crystal  case  method  remark  electric quadrupole coupling constant C_Q of the O-17 nucleus [MHz]
low-density amorphous InGaZnO4 (4.75 g/cm³)  O atom (bonded to 2 In and 1 Ga; to 2 In, 1 Ga and 1 Zn without the defect; 2.91 Å from the defect) at interstitial H (charge -1; as H on metal; nearest metals Ga at 1.6 Å, In at 2.9 Å, Zn at 2.9 Å, In at 3.1 Å and Zn at 3.1 Å)  LAK on r2SCAN geometries  such values missed their lab check; a learned potential made the glass; the structure isn't a minimum in HSE06; usually not the lowest form at this charge; includes a lasting rearrangement of the glass  4.19